Computed values

r2SCAN predicts that a N interstitial (Nᵢ) in In₂Te (P-3m1, #164) has a binding energy of one added N atom of -0.88 eV, a volume that one added N atom takes up of 12.5 Å³ and a change of the cell's net moment with one N atom added of 0.00 μB.

r2SCAN predicts that interstitial N in Sc3SeS2 (Immm) has a binding energy of one added N atom of 0.61 eV, a volume that one added N atom takes up of 21.2 Å³ and a change of the cell's net moment with one N atom added of 0.00 μB.

r2SCAN predicts that a N interstitial (Nᵢ) in TiMoAl₆ (P4/mmm, #123) has a binding energy of one added N atom of 0.18 eV, a volume that one added N atom takes up of 5.1 Å³ and a change of the cell's net moment with one N atom added of 0.00 μB.

r2SCAN gives interstitial N (Nᵢ) in Hf₂AlN MAX phase (P6₃/mmc, #194) a binding energy of one added N atom of 1.81 eV, a volume that one added N atom takes up of 3.6 Å³ and a change of the cell's net moment with one N atom added of 0.00 μB.

LDA gives interstitial N in Sc4SeS3 (Cmmm) a binding energy of one added N atom of -0.03 eV, a volume that one added N atom takes up of 15.4 Å³ and a change of the cell's net moment with one N atom added of 0.00 μB.

r2SCAN predicts that a N interstitial (Nᵢ) in CaF2-type CoSi₂ has a binding energy of one added N atom of -1.45 eV, a volume that one added N atom takes up of 10.5 Å³ and a change of the cell's net moment with one N atom added of 0.00 μB.

r2SCAN gives a N interstitial (Nᵢ) in SiO₂ (I-42d, #122) (remark: with one O atom pushed out of its site, with the framework broken) a binding energy of one added N atom of -4.27 eV.

r2SCAN gives interstitial N in GdGaO3 (Pnma) a binding energy of one added N atom of -5.02 eV, a volume that one added N atom takes up of 13.0 Å³ and a change of the cell's net moment with one N atom added of 1 μB.

r²SCAN+U predicts that interstitial N in CaNiVO(PO4)2 (Pnma) has a binding energy of one added N atom of -3.47 eV, a volume that one added N atom takes up of 11.0 Å³ and a change of the cell's net moment with one N atom added of 1 μB.

r2SCAN gives a N interstitial (Nᵢ) in Co₃Pt₅ (Cmmm, #65) a binding energy of one added N atom of -2.00 eV, a volume that one added N atom takes up of 9.3 Å³ and a change of the cell's net moment with one N atom added of -1.61 μB.

r2SCAN predicts that interstitial N (Nᵢ) in ordered Hf₀.₈Ti₀.₂N (R-3m, #166) has a binding energy of one added N atom of -2.53 eV, a volume that one added N atom takes up of 13.3 Å³ and a change of the cell's net moment with one N atom added of 0.00 μB.

r2SCAN gives a N interstitial (Nᵢ) in Zr₃Al₃C₅ (P6₃/mmc, #194) a binding energy of one added N atom of -1.50 eV, a volume that one added N atom takes up of 10.3 Å³ and a change of the cell's net moment with one N atom added of 0.00 μB.

r2SCAN gives a N interstitial (Nᵢ) in MnFe₄Si₃ (Amm2, #38) a binding energy of one added N atom of -0.21 eV, a volume that one added N atom takes up of -5.5 Å³ and a change of the cell's net moment with one N atom added of -5.81 μB.

r2SCAN predicts that a N interstitial (Nᵢ) in Ag₄Zn₃Al₂ (P-1, #2) has a binding energy of one added N atom of -0.46 eV, a volume that one added N atom takes up of 12.1 Å³ and a change of the cell's net moment with one N atom added of 0.00 μB.

r2SCAN predicts that interstitial N in Ta3W (Immm) (remark: sensitive to the k-mesh) has a binding energy of one added N atom of 2.42 eV.

r2SCAN gives interstitial N in La5RhGa2 (Pbam) a binding energy of one added N atom of 2.18 eV, a volume that one added N atom takes up of 0.2 Å³ and a change of the cell's net moment with one N atom added of 0.00 μB.